DFT results

Task: estimate the PBEsol on HSE06 geometries result for a nearest-neighbor Hᵢ–Nb_Hf pair in baddeleyite-type HfO₂ (charge +1, spin 1/2, about C1 symmetry, nucleus: Nb with 7 O at 2.05 to 2.20 Å and 1 H at 2.33 Å, part of the defect and with the most spin) (remark: transition-metal guests' couplings missed their lab check; much of the isotropic part may be the PAW potential's error; the PAW potential put a test molecule's isotropic part far off; the orbital term is left out, and may be large).
Answer: isotropic ⁹³Nb hyperfine coupling a -148 MHz